compound, case, functional, remark, electron optical effective mass [m_0], ħω_p [eV]
"Zn2SnO4 (P4122), with 6.25% of Zn replaced by Sb (1.5 × 10^21 cm^-3)", "periodic array of neutral dopants, site beside 4 O, at the undoped r2SCAN lattice, site symmetry 2, no spin-orbit coupling", TASK on r²SCAN geometries, the same calculation in HSE06 missed its lab check, 0.556, 1.96
"anatase TiO2:Cl (I41/amd) with Cl_O on 3.12% of O sites, 1.8×10²¹ cm⁻³", "periodic array of neutral dopants, at the undoped r2SCAN lattice, site symmetry m, no spin-orbit coupling", LAK on r²SCAN geometries, the same calculation in HSE06 missed its lab check, 1.39, 1.35